Relaxed structures from a DFT study of cyclo[CH(SiI2)CHCHCHCH] adsorbed on Si-terminated Mo5Si3(110)

They can include metastable forms and reference structures, such as a clean host or a free molecule. Learned potentials proposed many of the starting structures, and made any amorphous part.

A slab (C5H5I2Mo30Si25), relaxed in rev-vdW-DF2 with the first 21 atoms held:
67
Lattice="10.0396 0 0 -0.743 10.012 0 0 0 22.5" pbc="T T F"
Si 9.141 0.834 6
Si 7.344 2.503 6
Si 5.547 4.172 6
Si 3.75 5.84 6
Si 1.953 7.509 6
Si 0.156 9.178 6
Mo 6.842 0.161 7.01
Mo 1.4 1.508 7.01
Mo 3.248 3.498 7.01
Mo 7.846 4.845 7.01
Mo -0.346 6.835 7.01
Mo 4.251 8.183 7.01
Si 4.121 0.834 7.129
Si 0.527 4.172 7.129
Si 6.973 7.509 7.129
Mo 8.93 2.409 8.058
Mo 5.758 2.597 8.058
Mo 5.335 5.746 8.058
Mo 2.164 5.935 8.058
Mo 1.741 9.083 8.058
Mo 8.61 9.272 8.058
Si 0.757 0.792 9.366
Si 7.476 0.818 9.394
Mo 3.231 1.64 9.41
Mo 1.405 3.343 9.415
Si 3.877 4.166 9.368
Si 7.231 4.162 9.38
Mo -0.349 5 9.422
Mo 7.848 6.69 9.431
Si 0.272 7.548 9.382
Si 3.618 7.537 9.408
Mo 5.006 0.012 9.45
Mo 6.084 8.326 9.454
Mo 8.942 2.436 10.74
Mo 5.744 2.58 10.729
Mo 5.321 5.78 10.736
Mo 2.146 5.908 10.695
Mo 1.791 9.072 10.793
Mo 8.592 9.245 10.82
Mo 1.448 1.525 11.643
Mo 3.238 3.452 11.702
Mo 7.837 4.879 11.732
Mo -0.381 6.763 11.69
Mo 6.826 0.214 11.836
Si 4.115 0.83 11.828
Si 0.536 4.144 11.836
Si 6.968 7.53 11.837
Mo 4.244 8.121 11.912
Si 5.534 4.186 12.73
Si 9.171 0.907 12.773
Si 7.339 2.576 12.752
Si 3.671 5.73 12.754
Si 1.866 7.372 12.762
Si 0.192 9.135 12.813
Si 6.672 0.288 14.321
C 9.5 0.669 14.656
C -0.221 9.529 14.68
I 4.531 8.109 14.818
H 9.899 1.61 15.064
H 0.728 9.819 15.167
C 8.26 0.163 15.445
C 9.115 8.419 15.386
H -0.464 7.442 15.544
I 5.108 1.883 15.583
C 7.885 8.763 15.801
H 8.054 0.771 16.343
H 7.219 8.105 16.358

A slab (C5H5I2Mo30Si25), relaxed in rev-vdW-DF2 with the first 21 atoms held:
67
Lattice="10.0396 0 0 -0.743 10.012 0 0 0 22.5" pbc="T T F"
Si 9.141 0.834 6
Si 7.344 2.503 6
Si 5.547 4.172 6
Si 3.75 5.84 6
Si 1.953 7.509 6
Si 0.156 9.178 6
Mo 6.842 0.161 7.01
Mo 1.4 1.508 7.01
Mo 3.248 3.498 7.01
Mo 7.846 4.845 7.01
Mo -0.346 6.835 7.01
Mo 4.251 8.183 7.01
Si 4.121 0.834 7.129
Si 0.527 4.172 7.129
Si 6.973 7.509 7.129
Mo 8.93 2.409 8.058
Mo 5.758 2.597 8.058
Mo 5.335 5.746 8.058
Mo 2.164 5.935 8.058
Mo 1.741 9.083 8.058
Mo 8.61 9.272 8.058
Mo 5.013 0.022 9.418
Si 0.738 0.835 9.385
Si 7.491 0.86 9.39
Mo 3.229 1.643 9.415
Mo 1.405 3.353 9.434
Si 7.223 4.136 9.385
Si 3.885 4.156 9.378
Mo -0.354 4.987 9.434
Mo 7.845 6.68 9.415
Si 0.263 7.519 9.378
Si 3.631 7.514 9.386
Mo 6.097 8.339 9.418
Mo 5.328 5.787 10.715
Mo 2.137 5.906 10.728
Mo 1.782 9.08 10.715
Mo 5.727 2.58 10.778
Mo 8.595 9.24 10.779
Mo 8.946 2.427 10.869
Mo 1.47 1.517 11.701
Mo 3.232 3.484 11.726
Mo 7.85 4.915 11.701
Mo -0.359 6.818 11.726
Mo 6.805 0.119 11.77
Si 4.112 0.84 11.805
Si 6.979 7.499 11.805
Mo 4.257 8.189 11.776
Si 0.514 4.158 11.867
Si 5.558 4.266 12.725
Si 0.248 9.196 12.725
Si 9.175 0.777 12.85
Si 7.28 2.531 12.849
Si 3.73 5.838 12.76
Si 1.951 7.489 12.76
Si 5.788 9.832 14.278
C 9.133 0.907 14.826
C 7.404 2.498 14.826
H 9.663 0.041 15.246
C 7.656 1.037 15.232
C 9.699 2.261 15.151
H 6.495 2.954 15.242
C 8.705 3.175 15.152
I 4.268 0.322 15.34
H 0.724 2.461 15.276
H 8.815 4.253 15.275
I 6.459 7.611 15.337
H 7.54 0.911 16.325

A slab (C5H5I2Mo30Si25), relaxed in rev-vdW-DF2 with the first 21 atoms held:
67
Lattice="10.0396 0 0 -0.743 10.012 0 0 0 22.5" pbc="T T F"
Si 9.141 0.834 6
Si 7.344 2.503 6
Si 5.547 4.172 6
Si 3.75 5.84 6
Si 1.953 7.509 6
Si 0.156 9.178 6
Mo 6.842 0.161 7.01
Mo 1.4 1.508 7.01
Mo 3.248 3.498 7.01
Mo 7.846 4.845 7.01
Mo -0.346 6.835 7.01
Mo 4.251 8.183 7.01
Si 4.121 0.834 7.129
Si 0.527 4.172 7.129
Si 6.973 7.509 7.129
Mo 8.93 2.409 8.058
Mo 5.758 2.597 8.058
Mo 5.335 5.746 8.058
Mo 2.164 5.935 8.058
Mo 1.741 9.083 8.058
Mo 8.61 9.272 8.058
Mo 5.002 0.016 9.427
Si 0.786 0.798 9.379
Si 7.479 0.821 9.373
Mo 3.24 1.655 9.428
Mo 1.398 3.346 9.416
Si 3.859 4.187 9.375
Si 7.234 4.188 9.413
Mo -0.354 5.003 9.429
Mo 7.862 6.688 9.431
Si 0.297 7.529 9.389
Si 3.593 7.507 9.383
Mo 6.078 8.313 9.411
Mo 8.915 2.452 10.723
Mo 5.738 2.586 10.71
Mo 5.387 5.72 10.73
Mo 2.143 5.901 10.769
Mo 8.582 9.27 10.766
Mo 1.767 9.104 10.851
Mo 6.815 0.105 11.706
Mo 1.402 1.597 11.688
Mo 3.226 3.485 11.719
Mo 4.306 8.176 11.7
Si 4.109 0.825 11.846
Si 0.519 4.186 11.799
Mo -0.387 6.892 11.773
Si 6.966 7.493 11.789
Mo 7.853 4.787 11.938
Si 9.148 0.92 12.719
Si 7.266 2.399 12.745
Si 3.839 5.858 12.72
Si 5.504 4.12 12.791
Si 1.959 7.416 12.836
Si 0.178 9.295 12.857
Si 9.181 6.985 14.206
C 1.928 7.482 14.815
C 0.449 9.306 14.846
I 8.691 4.537 14.868
C 2.69 8.743 15.126
C 1.84 9.79 15.117
H 2.849 0.832 15.203
H 2.341 6.544 15.214
H 3.775 8.787 15.226
C 0.496 7.819 15.258
I 7.114 8.05 15.277
H -0.367 9.894 15.284
H 0.366 7.697 16.349

A slab (C5H5I2Mo30Si25), relaxed in rev-vdW-DF2 with the first 21 atoms held:
67
Lattice="10.0396 0 0 -0.743 10.012 0 0 0 22.5" pbc="T T F"
Si 9.141 0.834 6
Si 7.344 2.503 6
Si 5.547 4.172 6
Si 3.75 5.84 6
Si 1.953 7.509 6
Si 0.156 9.178 6
Mo 6.842 0.161 7.01
Mo 1.4 1.508 7.01
Mo 3.248 3.498 7.01
Mo 7.846 4.845 7.01
Mo -0.346 6.835 7.01
Mo 4.251 8.183 7.01
Si 4.121 0.834 7.129
Si 0.527 4.172 7.129
Si 6.973 7.509 7.129
Mo 8.93 2.409 8.058
Mo 5.758 2.597 8.058
Mo 5.335 5.746 8.058
Mo 2.164 5.935 8.058
Mo 1.741 9.083 8.058
Mo 8.61 9.272 8.058
Si 0.792 0.844 9.427
Si 7.473 0.826 9.38
Mo 1.419 3.367 9.4
Si 3.861 4.191 9.361
Si 7.216 4.152 9.371
Mo -0.358 4.996 9.373
Mo 7.866 6.689 9.401
Si 0.302 7.529 9.386
Si 3.601 7.528 9.372
Mo 6.076 8.33 9.43
Mo 4.995 0.032 9.535
Mo 3.221 1.673 9.457
Mo 8.924 2.403 10.728
Mo 5.364 5.733 10.7
Mo 5.698 2.551 10.759
Mo 2.185 5.957 10.783
Mo 1.747 9.137 10.804
Mo 8.6 9.281 10.753
Mo 3.26 3.516 11.747
Si 0.467 4.209 11.709
Mo 7.852 4.824 11.695
Mo -0.362 6.712 11.677
Mo 6.897 0.092 11.799
Si 7.043 7.44 11.794
Mo 4.398 8.107 11.761
Si 3.959 0.903 11.962
Mo 1.367 1.626 11.964
Si 3.842 5.81 12.737
Si 9.121 0.878 12.791
Si 7.32 2.496 12.756
Si 5.587 4.193 12.786
Si 1.954 7.558 12.841
Si -0.067 8.877 12.8
C 4.808 9.401 13.604
C 4.469 0.438 13.798
H 5.86 9.653 13.917
C 4.324 8.114 14.072
Si 1.623 0.337 14.214
H 4.86 1.358 14.265
I 2.108 3.242 14.309
C 2.848 8.241 14.465
H 4.996 7.446 14.617
C 2.647 9.769 14.663
H 2.575 7.662 15.361
H 3.573 0.003 15.725
I 0.27 0.527 16.328

A slab (C5H5I2Mo30Si25), relaxed in rev-vdW-DF2 with the first 21 atoms held:
67
Lattice="10.0396 0 0 -0.743 10.012 0 0 0 22.5" pbc="T T F"
Si 9.141 0.834 6
Si 7.344 2.503 6
Si 5.547 4.172 6
Si 3.75 5.84 6
Si 1.953 7.509 6
Si 0.156 9.178 6
Mo 6.842 0.161 7.01
Mo 1.4 1.508 7.01
Mo 3.248 3.498 7.01
Mo 7.846 4.845 7.01
Mo -0.346 6.835 7.01
Mo 4.251 8.183 7.01
Si 4.121 0.834 7.129
Si 0.527 4.172 7.129
Si 6.973 7.509 7.129
Mo 8.93 2.409 8.058
Mo 5.758 2.597 8.058
Mo 5.335 5.746 8.058
Mo 2.164 5.935 8.058
Mo 1.741 9.083 8.058
Mo 8.61 9.272 8.058
Mo 5.008 0.017 9.419
Si 0.779 0.807 9.403
Si 7.469 0.825 9.408
Mo 3.237 1.657 9.406
Mo 1.409 3.34 9.411
Si 3.883 4.176 9.362
Si 7.228 4.175 9.383
Mo -0.355 4.993 9.406
Mo 7.851 6.701 9.433
Si 0.279 7.526 9.366
Si 3.624 7.531 9.395
Mo 6.085 8.336 9.452
Mo 5.763 2.592 10.738
Mo 5.343 5.805 10.736
Mo 2.162 5.904 10.722
Mo 8.962 2.417 10.75
Mo 1.741 9.065 10.76
Mo 8.532 9.26 10.817
Si 4.101 0.829 11.728
Mo 3.276 3.521 11.685
Mo 7.83 4.858 11.743
Mo -0.424 6.718 11.659
Mo 1.487 1.549 11.791
Si 0.529 4.15 11.764
Mo 4.159 8.219 11.833
Mo 6.764 0.187 11.851
Si 6.911 7.541 11.863
Si 0.114 9.003 12.71
Si 9.116 0.833 12.8
Si 7.356 2.575 12.754
Si 5.529 4.191 12.75
Si 3.759 5.813 12.784
Si 1.777 7.261 12.828
Si 3.041 8.818 14.086
C 2.333 1.486 14.226
C 1.017 1.941 14.179
H 3.186 2.161 14.325
H 0.744 2.994 14.257
C 0.026 0.85 14.493
C 0.194 9.595 14.515
C 2.4 0.071 14.741
I 6.297 0.85 14.69
H -0.134 8.82 15.221
H 9.474 1.022 15.407
H 2.639 0.129 15.824
I 3.724 7.619 16.218
